Computed values

Task: estimate the r2SCAN+rVV10 result for a single H adatom on bare NiSi(010), in the setting Pnma, whose b is the shortest axis (remark: not checked against measurements; probably depends on the cell's size; the thin slab distorts; the surface is metastable, as it has a lower form).
Answer: adsorption energy referenced to the isolated gas-phase atom (negative if bound) -2.982 eV

Task: estimate the HSE06 result for a lithium dopant on a gallium site neighboring a boron dopant on a gallium site in GaN (spin magnetic moments of 1 and 0 μB in charge states +1 and 0, respectively, metastable in charge state 0) (remark: the same atoms are lower as another defect).
Answer: mass-weighted atomic displacement between the relaxed +1 and 0 charge states 4.01 amu^½ Å and maximum displacement of any atom between the q = +1 and q = 0 geometries 0.43 Å